First-principles data

PET-OMat-S+D3(BJ) (machine-learned potential) predicts that ZnLaGeI (No. 166) has a formation energy of -0.98 eV per atom.
In experiments on NiAl (CsCl type, Pm-3m), the formation enthalpy is -28.3 kcal/mol, or -0.614 eV/atom (298 K). r²SCAN predicts that NiAl (P213) has a formation energy of -0.66 eV per atom.